| Formula | Symmetry | System | Functional | Remark | Defect formation enthalpy ΔHf [eV] |
|---|---|---|---|---|---|
| In₂Ga₅P₂As₅ | Cm, No. 8 | neutral v_In defect (next to 1 As and 3 P), 42-atom cell, from the pure elements | SCAN | doubtful: it includes the strain energy of another functional's geometry | 4.24 |
| InGa₄As₅ | Cm, No. 8 | neutral v_As defect (site 3 of 5), 30-atom cell, from the pure elements | PBEsol+D3 | doubtful: it includes the strain energy of another functional's geometry | 3.08 |
| BaMgAu | P-6m2 | neutral Au-on-Mg antisite, 24-atom cell, from the pure elements | MS0 | doubtful: it includes the strain energy of another functional's geometry | -0.84 |
| IrAl₅ | I4/mcm, No. 140 | neutral Irᵢ defect, 48-atom cell, Al-rich | r²SCAN+SOC | doubtful: it includes the strain energy of another functional's geometry | 1.53 |
| Y2Tl2SSe3 | P3m1 | neutral S vacancy, 32-atom cell, from the pure elements | DFT (r2SCAN) | - | 4.51 |
| Mg₃Cd₅S₆Se₂ | Cm, No. 8 | neutral v_S defect (site 6 of 6), 32-atom cell, from the pure elements | DFT (r2SCAN) | - | 3.73 |
| Pb₃CdSe₃Te | R3m, No. 160 | neutral Te_Se defect (site 1 of 3), 32-atom cell, from the pure elements | hybrid DFT (HSE06) | doubtful: it includes the strain energy of another functional's geometry | 0.37 |
| LiZrRhSn | F-43m | neutral Sn vacancy, 32-atom cell, from the pure elements | r²SCAN+D3(BJ) | - | 5.24 |
| Ga₃Al₅P₄As₄ | R3m, No. 160 | neutral v_P defect (site 3 of 4), 48-atom cell, from the pure elements | PET-OMat-S (machine-learned potential) | - | 3.26 |
| Ga4AsSb3 | P-4m2 | neutral As interstitial, 32-atom cell, from the pure elements | hybrid DFT (HSE06) | doubtful: it includes the strain energy of another functional's geometry | 2.99 |
| Nb₆PtGe | Pm3̄, No. 200 | neutral Nb_Pt defect, 32-atom cell, from the pure elements | DFT (PBEsol) | - | 1.22 |
| Sc₃RuPt₂ | P4/mmm, No. 123 | neutral v_Pt defect, 24-atom cell, from the pure elements | DFT (PBEsol) | doubtful | 2.67 |
| SrIrIn6 | Pmma | neutral Sr-on-In antisite (site 1 of 5), 32-atom cell, from the pure elements | PET-OMat-S (machine-learned potential) | - | 0.58 |
| Mo₄STe₇ | P1, No. 1 | neutral v_Mo defect (site 4 of 4), 24-atom cell, from the pure elements | N12 | doubtful: it includes the strain energy of another functional's geometry | 3.63 |
| TlCr5Se8 | C2/m | neutral Tl interstitial, 28-atom cell, from the pure elements | DFT (PBEsol) | doubtful: it relaxed to a cell whose proportions differ from the given one's by over 8% | 1.16 |
| Hf₂TaSe₃Te₃ | P3m1, No. 156 | neutral v_Hf defect (next to 6 Te), 36-atom cell, from the pure elements | PET-OMat-S (machine-learned potential) | doubtful: it includes the strain energy of another functional's geometry | 3.78 |
| BaCuCrTe3 | P21/m | neutral Te interstitial, 24-atom cell, from the pure elements | BEEF-vdW | doubtful: it includes the strain energy of another functional's geometry | 0.95 |
| Mg₃GeSi₄N₈ | C2, No. 5 | neutral v_Si defect (site 1 of 3), 32-atom cell, from the pure elements | DFT (PBEsol) | - | 5.22 |
| WPt₆Zn | P4/mmm, No. 123 | neutral v_W defect, 32-atom cell, from the pure elements | DFT (PBEsol) | - | 1.16 |
| InGa5P3As3 | P3m1 | neutral Li interstitial, 36-atom cell, from the pure elements | DFT (PBEsol) | - | 0.25 |
| CdRhF6 | R-3 | neutral Rh vacancy, 32-atom cell, from the pure elements | DFT (r2SCAN) | - | 11.52 |
| SnPt₂SSe₅ | P3m1, No. 156 | neutral v_Se defect (site 3 of 5), 36-atom cell, from the pure elements | rVV10 | - | 1.01 |
| NbMo2Se6 | - | neutral Se vacancy (next to 1 Mo and 2 Nb) in a sheet, 27-atom cell, from the pure elements | BEEF-vdW | doubtful: it includes the strain energy of another functional's geometry | 2.45 |
| Ta₃VN₄ | P6̄m2, No. 187 | neutral Ta_V defect, 32-atom cell, from the pure elements | hybrid DFT (HSE06) | doubtful: it includes the strain energy of another functional's geometry | -0.52 |
| Pb₅SnTe₆ | P2/m, No. 10 | neutral Te_Pb defect (site 2 of 3), 24-atom cell, from the pure elements | DFT (LDA) | doubtful: it includes the strain energy of another functional's geometry | 1.69 |
| Mg₃La₄Co₂ | P2/m, No. 10 | neutral v_Mg defect (10-fold site), 36-atom cell, from the pure elements | hybrid DFT (HSE06) | doubtful: it includes the strain energy of another functional's geometry | 1.19 |
| GaAl₆P₃As₄ | P1̄, No. 2 | neutral v_As defect (next to 4 Al and 2 Ga), 28-atom cell, from the pure elements | PBEsol+D3(BJ) | doubtful: it includes the strain energy of another functional's geometry | 1.01 |
| MgCdZn2O4 | I-4 | neutral Zn-on-Cd antisite, 32-atom cell, from the pure elements | SevenNet-0 (machine-learned potential) | - | -0.78 |
| Rb₂AgCrCl₆ | Fm3̄m, No. 225 | neutral Rb_Ag defect, 40-atom cell, from the pure elements | BEEF-vdW | doubtful: it includes the strain energy of another functional's geometry | -1.88 |
| Zn₂SeTe | R3m, No. 160 | neutral Te_Zn defect (next to 3 Se and 1 Te), 28-atom cell, from the pure elements | hybrid DFT (HSE06) | - | 3.30 |
| HfAuCu4 | F-43m | neutral Au vacancy, 24-atom cell, from the pure elements | r²SCAN+rVV10 | doubtful: it includes the strain energy of another functional's geometry | 3.02 |
| La₅Pd₂Ga | Fmmm, No. 69 | neutral v_Ga defect, 32-atom cell, from the pure elements | rev-vdW-DF2 | doubtful: it includes the strain energy of another functional's geometry | 2.15 |